First-principles data

Formula; Symmetry; Case; Method; Remark; Result
polar orthorhombic (Pca21) Hf0.5Zr0.5O2 with Ti on 6.25% of the cation sites; -; (001) film at +1% biaxial strain, one quasi-random Hf15Zr15Ti2O64 cell, single domain, axis 1 the long one and 3 along the polarization as counted from fluorite; r2SCAN+rVV10; not checked against measurements; "elastic constant C11 266 GPa; elastic constant C22 371 GPa; elastic constant C33 362 GPa; elastic constant C23 106 GPa; elastic constant C13 63 GPa; elastic constant C12 82 GPa"
amorphous SiO2; -; reaction Si-O + HF → Si-F + H-O of one molecule with one Si-O bond, at one 1.63 Å bond picked as typical, with the attacked Si bonded to 4 O, and the leaving O to 2 Si at an angle of 128° to the bond; PBE0-D3(BJ) on r2SCAN+rVV10 geometries; "not checked against measurements; a learned potential made the glass"; energy of the molecule beside the bond before it reacts (relative to the free gas and the empty glass) -0.36 eV
decomposition H2O* → OH* + H* over Si-terminated IrSi(011), indexed with b < a < c; -; -; RPBE//rev-vdW-DF2; -; "activation barrier from the adsorbed reactant 0.28 eV; energy of the transition state relative to the gas-phase reactant -0.05 eV"
L12 Ni3Si; -; -; r2SCAN + Boltzmann transport; this method missed its lab check; "phonon-limited resistivity at 295 K 35.2 μΩ cm; phonon-limited resistivity at 373 K 42.3 μΩ cm; phonon-limited resistivity at 673 K 58.5 μΩ cm"
cubic NiAl; Pm-3m; germanium diffusion via vacancies, replacing aluminum, with an aluminum-site vacancy as its partner; RPBE on r2SCAN geometries; not checked against measurements; solute-vacancy binding energy (positive if they attract) 0.22 eV
gallium-doped ZrO2 in the polar Pca2_1 phase, Ga on 12.5% of cation sites with compensating V_O on 3.12% of O sites; -; (001)-oriented film, ε = 0% (biaxial), one Zr28Ga4O62 special quasirandom structure, monodomain, x1 along the long cell axis, x3 along P referenced to fluorite; r2SCAN; "not checked against measurements; the polar phase is strongly distorted"; "elastic constant C11 269 GPa; elastic constant C22 355 GPa; elastic constant C33 367 GPa; elastic constant C23 126 GPa; elastic constant C13 90 GPa; elastic constant C12 117 GPa"
O vacancy holding two H in amorphous In-Ga-Zn oxide (In:Ga:Zn = 3:1:1); -; -; r2SCAN; "a learned potential made the glass; not checked against measurements"; "standard deviation over sites of the reaction energy per H of filling the vacancy from H2 gas (charge 0 when empty and 0 when filled, Fermi level at the conduction band minimum) 0.17 eV; standard deviation over sites of the reaction energy per H of filling the vacancy from H2 gas (charge +2 when empty and 0 when filled, Fermi level at the conduction band minimum) 0.37 eV"
an isolated pair of neutral Kr and In atoms; -; lowest electronic state found, head-on collision, by centre-of-mass energy; scalar-relativistic CCSD(T); not checked against measurements; "distance of closest approach (at 1 eV) 2.532 Å; distance of closest approach (at 3 eV) 2.194 Å; distance of closest approach (at 10 eV) 1.829 Å; distance of closest approach (at 30 eV) 1.511 Å; distance of closest approach (at 100 eV) 1.182 Å; distance of closest approach (at 300 eV) 0.924 Å"
CaF2; Fm-3m; interstitial Ti, in the growth that favours it most, with chemical potentials relative to the elements of 0 eV for Ti; r2SCAN with HSE06 band edges; "a lower state may be missing; the guest may have taken a host atom's site; an unsure finite-size correction; not checked against measurements"; "formation energy with Fermi level at valence band top (charge +4) -16.41 eV; formation energy with Fermi level at valence band top (charge +3) -13.38 eV"
gaseous GeMe3Br; -; name: bromotrimethylgermane; ωB97M-V//ωB97X-D3(BJ); -; "Br 4p share of the orbital emptied by vertical ionization 77 %; C 2p share of the orbital emptied by vertical ionization 18 %; root-mean-square radius of the orbital emptied by vertical ionization 1.9 Å"
D022 Al3Hf; I4/mmm; D022 structure; PBEsol; not checked against measurements; "squared Drude plasma energy (along a) 24.6 eV²; squared Drude plasma energy (along c) 21.1 eV²"
clean α-Al2O3(0001); -; "surface Al atom (bonded to 3 O, and to P of the adsorbate; 0.3 Å above the adsorbate-free surface's top heavy atom) beside intact adsorbed PH3, θ = 0.73 nm⁻²"; HSE06 ΔSCF on r2SCAN+rVV10 geometries; "its lab check passed, but had no case like this; its calibration, in a metal, may not carry over"; core-level Al 2p3/2 binding energy (from the vacuum level of the adsorbate-free surface, calibrated to one measured line) 78.39 eV
5-layer-thick WSe2 film stacked AbA-BcB-AbA-CaC-AbA; -; stacking listed bottom to top, anions in uppercase; rev-vdW-DF2 with spin-orbit coupling; not checked against measurements; "mean electrostatic potential at layer 2's atoms minus layer 1's (from the bottom) -40.2 mV; mean electrostatic potential at layer 3's atoms minus layer 2's (from the bottom) 50.8 mV; mean electrostatic potential at layer 4's atoms minus layer 3's (from the bottom) 51.2 mV; mean electrostatic potential at layer 5's atoms minus layer 4's (from the bottom) -59.7 mV"
neutral complex [In(SO4)(OH)(H2O)4] in water; -; "octahedral, singlet, ligand bound by 1 sulfuryl O; ligand, in any protonation state: sulfate"; ωB97M-V/SMD//B3LYP-D4 with no outer waters; -; "HOMO energy -10.109 eV; LUMO energy (may be a diffuse state) 0.162 eV; continuum solvation energy -278.1 kJ/mol; dipole moment 16.30 D"
amorphous In-Ga-Zn-O (In:Ga:Zn = 1:4:1); -; "O atom (bonded to 2 Ga and 1 Zn; 2.72 Å from the defect) at interstitial H (charge -1; as H on metal; nearest metals Ga at 1.6 Å, Ga at 2.9 Å, Ga at 3.1 Å, In at 3.2 Å and In at 3.2 Å)"; HSE06 on r2SCAN geometries; "such values missed their lab check; a learned potential made the glass; usually not the lowest form at this charge; includes a lasting rearrangement of the glass"; quadrupole coupling C_Q of ¹⁷O 4.56 MHz
clean C54-TiSi2(001); -; "N atom (in C12H29N3Ta; bonded to C and Ta) of reacted Ta(NtBu)(NEt2)3 (split into C12H29N3Ta (on Si and Ti) and C4H10N (on Si and Ti)), θ = 0.64 nm⁻²"; PBEsol ΔSCF on r2SCAN+rVV10 geometries; "not checked against measurements; the thin slab distorts; the surface is metastable, as it has a lower form; other products may be lower"; core-level N 1s binding-energy shift (relative to N bonded to C and Ta in gaseous Ta(NtBu)(NEt2)3, after adding the adsorbate-free surface's work function) -1.12 eV
freestanding rutile-type TiO2 (P42/mnm) nanosheet with (001) faces and a thickness of 10 cation layers; -; 2×2 supercell, 4 HCl adsorbed on each surface per 84 Å² cell; r2SCAN+rVV10; not checked against measurements; "surface stress along the cell's 9.17 Å edge (positive if tensile) -1.58 N/m; surface stress perpendicular to the cell's 9.17 Å edge (positive if tensile) -1.59 N/m; magnitude of the shear surface stress along the cell's 9.17 Å edge 0.03 N/m"
clean CoSi2(111) surface with Si–Co–Si trilayer termination; -; "N atom (in C8H24N4Ta; bonded to 2 C and Ta; one of 3 alike) of reacted Ta(NMe2)5 (split into C8H24N4Ta (on Co and Si) and C2H6N (on Si)), θ = 0.91 nm⁻²"; PBEsol ΔSCF on r2SCAN+rVV10 geometries; "not checked against measurements; other products may be lower"; core-level N 1s binding-energy shift (relative to N bonded to 2 C and Ta in gaseous Ta(NMe2)5, the mean over its unlike such atoms, after adding the adsorbate-free surface's work function) 0.38 eV
breaking of the silicon–silicon bond in SiH3-SiH3 (a molecular model of silicon) by the HF2⁻ ion in water; -; 3 extra explicit H2O, [etchant] = 1 M, associative alternative to the lowest pathway found; ωB97M-V/C-PCM//B3LYP-D4; this method missed its lab check; Gibbs energy barrier at 25 °C (largest rise from the reactants or any minimum reached first) 101.0 kJ/mol
Si-I; -; Rh_{i}, charge 0, spin 1/2, about C2v symmetry, nucleus: Si with 4 Si at 2.32 to 2.40 Å and 1 Rh at 2.41 Å, 2.41 Å from the atom with the most spin, mean of 2 alike; DD-PBE0 on HSE06 geometries; sensitive to the k-mesh; net spin on the atom (in its Voronoi cell) 0.058 electrons
wurtzite-type AlN with magnesium substituted on 16.7% and hafnium on 16.7% of the cation sites; -; (0001) film, -3% biaxial strain, one Al32Mg8Hf8N48 SQS; LDA; the same calculation in r2SCAN+rVV10 missed its lab check; electromechanical coupling kt² 8.5 %
reduced-density amorphous InGaZnO4 (ρ = 4.75 g cm⁻³); -; "O atom (bonded to 2 Ga and 1 Zn; 2.87 Å from the defect) at an O vacancy holding one H (charge +1; as H on metal; the missing O was bonded to 2 In, 1 Ga and 1 Zn; nearest metals Ga at 2.0 Å, In at 2.0 Å, In at 2.5 Å, Zn at 2.8 Å and Zn at 3.5 Å)"; r2SCAN; "not checked against measurements; a learned potential made the glass; without the cell's charged background, about 0.2 eV higher per unit of positive charge; with the core hole its sign may differ"; "initial-state O 1s binding-energy shift (relative to its element's mean in the defect-free film) 0.63 eV; initial-state O 1s binding-energy shift (relative to the same atom without the defect) 0.06 eV"
the aqueous cleavage of the Ti-N bond of Ti(OH)3-NH2 (a cluster model of the oxidised surface of a nitride of Ti) by HCl; -; 3 further explicit waters, etchant at 1 mol/L, its parts already together, a path on which the metal first binds the new group; r2SCAN-D4/SMD//B3LYP-D4; "this method missed its lab check; the change with temperature is unreliable; a lower path may exist; the metal has fewer neighbors than in many solids, so may react far more easily than its film; the metal may hold too few waters; ωB97M-V's barriers on metals are below measured ones"; log10 of the Eyring rate per bond in s⁻¹ (80 °C, 1 mol/L of preassociated etchant) -3.1
bare Co(0001) surface; -; ordered monolayer of the phosphonic acid C12H27O3P (R-PO(OH)2 → RPO3H* + ½ H2, R = dodecyl), 4.76 × 10¹⁴ molecules/cm², 1 per cell; BEEF-vdW on rev-vdW-DF2 geometries; "this kind of calculation missed its lab check; such changes were mostly too negative"; change in work function on coating -1.41 eV
4H-SiC; P6_3mc; (P_{Si}–O_{i}) defect complex, 4H polytype, charge 0, spin 1/2, on the hexagonal site of Si, about Cs symmetry, nucleus: Si with 4 C at 1.88 to 1.90 Å, 2.71 Å from the atom with the most spin, mean of 2 alike; DD-PBE0 on HSE06 geometries; this charge is never the stable one; net spin on the atom (in its Voronoi cell) 0.044 electrons
gas-phase dissociation 4-FC6H4NH2 → C6H4F (SMILES Fc1cc[c]cc1) + NH2; -; parent molecule: 4-fluoroaniline; r2SCAN-D4//ωB97X-D3(BJ); not checked against measurements; bond dissociation energy at 0 K 4.16 eV
the reaction TiNI* + H* → TiN* + HI* on N/Ti-terminated TiN(100); -; -; rev-vdW-DF2; "this method missed its lab check; no saddle, and the path may rise further; the top lies below the separated reactants or products"; energy of the proposed path's top above the separately adsorbed reactants 1.98 eV
zinc-blende InP; F-43m; H on P's site, charge +2, H relaxed off the site; HSE06; -; "on-site force constant of H (softest direction) 1.3 eV/Å²; on-site force constant of H (intermediate direction) 1.6 eV/Å²; on-site force constant of H (stiffest direction) 2.0 eV/Å²"
interstitial F in amorphous Ga-Zn-O with an Ga/Zn atomic ratio of 5/1; -; site occupied as fluoride at defect charge -1, F bound 1.95 Å from Ga and 2.02 Å from Zn, electron chemical potential at the CBM, ½F2 reference state; DD-PBE0; "a learned potential made the glass; not checked against measurements; one site in one model"; formation energy (charge -1) -4.46 eV
MgO; Fm-3m; B on Mg's site, charge +1; r2SCAN; such values missed their lab check; "initial-state O 1s binding-energy shift from the perfect crystal (mean over 3 atoms 1.4 Å from the defect's centre) 2.20 eV; initial-state O 1s binding-energy shift from the perfect crystal (one atom 2.7 Å from the defect's centre) 0.57 eV; initial-state O 1s binding-energy shift from the perfect crystal (mean over 3 atoms 2.9 Å from the defect's centre) -0.43 eV"
O-covered Ir(111) (0.25 ML, fcc sites, 2×2); -; Zr atom (bonded to 4 Cl, and to O and Ir of the surface) of intact adsorbed ZrCl4, θ = 0.98 nm⁻²; PBEsol ΔSCF on r2SCAN+rVV10 geometries; "its lab check passed, but had no case like this; its calibration, in a metal, may not carry over; less sure for a transition metal in a compound"; core-level Zr 3d5/2 binding energy (from the Fermi level, calibrated to one measured line) 180.74 eV
gas-phase dissociative ionization e⁻ + SeMe(iPr) → Se(iPr) + CH3⁺ + 2 e⁻; -; -; r2SCAN-D4//ωB97X-D3(BJ); not checked against measurements; thermochemical threshold energy at 0 K 12.61 eV